DFT results

- kesterite Cu2ZnSnSe4 [I-4], Ge substituting for Cu (site 1 of 2), 1 in 8: SCAN+rVV10 calculated gap between the highest occupied and lowest unoccupied levels 0.000 eV
- stannite Cu2CdSiTe4, Ru substituting for Cd (Ru_Cd), 1-in-4 replacement: r2SCAN meta-GGA (remark: doubtful: the moment doesn't fit the electron count, so bands are partly filled on this k-mesh) calculated gap between the highest occupied and lowest unoccupied levels 0.000 eV
- La2FeAlO6 [C2/m, No. 12], Zn substituting for Al (Zn_Al), 1-in-4 replacement: GGA-PBEsol (remark: not the ground state) calculated gap between the highest occupied and lowest unoccupied levels 0.000 eV
- LaScNiS3 [P21/m], Cl substituting for S (4-fold site), 1 in 12: mBEEF calculated gap between the highest occupied and lowest unoccupied levels 0.000 eV
- ordered In0.5Ga1.5NAs [P3m1, No. 156], neutral In vacancy (V_In), 32-atom simulation cell: HSE06 hybrid DFT calculated gap between the highest occupied and lowest unoccupied levels 0.000 eV
- MgPbSn2Te4 [P2/m, No. 10]: N12 calculated gap between the highest occupied and lowest unoccupied levels 0.050 eV
- InGa5Sb6 [P1, No. 1], Cd substituting for In (Cd_In), 1-in-4 replacement: SOGGA11 calculated gap between the highest occupied and lowest unoccupied levels 0.000 eV
- AgBC4N4 [P-43m, No. 215], As substituting for C (As_C), 1-in-16 replacement: r2SCAN meta-GGA calculated gap between the highest occupied and lowest unoccupied levels 0.706 eV